Task: estimate the LDA result for ordered Hg0.5Zn0.5Se (R3m).
Answer: energy of formation -0.37 eV/atom